DFT-r2SCAN gives CaYIn2 [P4/mmm] a reflectance (450 nm) of 66 %, a reflectance (550 nm) of 62 %, a reflectance (633 nm) of 58 % and a reflectance (650 nm) of 56 %. DFT-r2SCAN gives SmMgPt [P-62m] a reflectance (450 nm) of 51 %, a reflectance (550 nm) of 59 %, a reflectance (633 nm) of 56 % and a reflectance (650 nm) of 54 %. r2SCAN+rVV10 gives TaRuS4 [Amm2] a reflectance (450 nm) of 33 %, a reflectance (550 nm) of 40 %, a reflectance (633 nm) of 38 % and a reflectance (650 nm) of 36 %. DFT-r2SCAN predicts that Zr2Ir3Ga [P63/mmc] has a reflectance (450 nm) of 52 %, a reflectance (550 nm) of 55 %, a reflectance (633 nm) of 58 % and a reflectance (650 nm) of 59 %. DFT-r2SCAN predicts that Ta3C2 [R-3m] has a reflectance (450 nm) of 50 %, a reflectance (550 nm) of 53 %, a reflectance (633 nm) of 56 % and a reflectance (650 nm) of 55 %. DFT-r2SCAN gives Ni2RhSe2 [P-1] a reflectance (450 nm) of 57 %, a reflectance (550 nm) of 61 %, a reflectance (633 nm) of 62 % and a reflectance (650 nm) of 62 %. DFT-r2SCAN gives ordered ZrGa0.5Al1.5 [R-3m] a reflectance (450 nm) of 54 %, a reflectance (550 nm) of 54 %, a reflectance (633 nm) of 59 % and a reflectance (650 nm) of 59 %. r2SCAN+rVV10 gives CuSbTe [Pnma] a reflectance (450 nm) of 45 %, a reflectance (550 nm) of 41 %, a reflectance (633 nm) of 43 % and a reflectance (650 nm) of 42 %. DFT-r2SCAN gives Hf2Al3Ge2 [C2/m] a reflectance (450 nm) of 55 %, a reflectance (550 nm) of 55 %, a reflectance (633 nm) of 56 % and a reflectance (650 nm) of 56 %. DFT-r2SCAN predicts that CaY3Fe [Pm-3m] has a reflectance (450 nm) of 51 %, a reflectance (550 nm) of 53 %, a reflectance (633 nm) of 58 % and a reflectance (650 nm) of 57 %. DFT-r2SCAN predicts that CaAg6Sn6 [Immm] has a reflectance (450 nm) of 67 %, a reflectance (550 nm) of 71 %, a reflectance (633 nm) of 71 % and a reflectance (650 nm) of 70 %. DFT-r2SCAN gives Ca2Pd4Zn3 [Cmce] a reflectance (450 nm) of 51 %, a reflectance (550 nm) of 57 %, a reflectance (633 nm) of 63 % and a reflectance (650 nm) of 63 %. DFT-r2SCAN gives Sc3PdAu2In3 [P-62m] a reflectance (450 nm) of 46 %, a reflectance (550 nm) of 56 %, a reflectance (633 nm) of 57 % and a reflectance (650 nm) of 57 %. DFT-r2SCAN gives CaAg2Sn3 [Immm] a reflectance (450 nm) of 61 %, a reflectance (550 nm) of 68 %, a reflectance (633 nm) of 73 % and a reflectance (650 nm) of 73 %. DFT-r2SCAN predicts that La2Rh4PtB4 [Fmmm] has a reflectance (450 nm) of 40 %, a reflectance (550 nm) of 48 %, a reflectance (633 nm) of 53 % and a reflectance (650 nm) of 54 %. DFT-r2SCAN predicts that Ir2ZnB [P63/mmc] has a reflectance (450 nm) of 54 %, a reflectance (550 nm) of 63 %, a reflectance (633 nm) of 57 % and a reflectance (650 nm) of 54 %.